## clean (110) surface of tungsten, full inhibitor layer of thiophene (bound by thiophene → C4H4S*), 1.48 nm² periodic slab, molecular surface concentration 2.7 nm⁻²
r²SCAN+rVV10 results
mean C–W bond distance between adsorbate and surface: 2.32 angstrom
mean S–W bond distance between adsorbate and surface: 2.50 angstrom
average Bader partial charge of the largest surface-bound fragment of a molecule: -1.85 e
inhibitor-induced change in the dipole moment of the cell, relative to the uninhibited surface, positive if its positive end points away from the surface: 1.16 e Å